Within r2SCAN, monoclinic SmNbO4 is found to have a V/N of 13.0 A^3/atom.
Within VASP (PBEsol), CuInS2 with Cd impurities at 10^18.5 cm⁻³, obtained under growth conditions of T = 500 °C, anion share 1 and Cu share 1 is found to have a decimal logarithm of the hole number density per cubic centimetre of 20.21, a log10 of the compensating charge density in cm⁻³ of 16.12 and a chemical potential excess over saturation of -0.219 eV.
Within r2SCAN+rVV10, the (0001) surface of ThNF (R-3m) is found to have an ionisation energy I at the semilocal level of 4.27 eV and an electron affinity χ from a semilocal functional of 1.72 eV.
Within PET-MAD, on a structure that it relaxed and DFT didn't, the B20 RhSi (100) surface (P213) is found to have a MLIP adsorption energy of COOH (MLIP-relaxed structure) of -1.41 eV, a MLIP adsorption energy of HCOO (MLIP-relaxed structure) of -2.10 eV and a MLFF-predicted E_ad of COOH minus that of HCOO on the MLFF-relaxed structure of 0.69 eV.